Simulation summary

crystal & symmetry & method & density [g/cm³] & energy above competing phases [meV/atom] & cohesive energy [eV/atom] & states at Fermi level [per eV per atom] \\
\hline
barium gadolinium thorium arsenide BaGdTh$_{2}$As$_{4}$ & R-3m & r²SCAN+rVV10 & 7.67 & 6 & 5.57 & 0.26 \\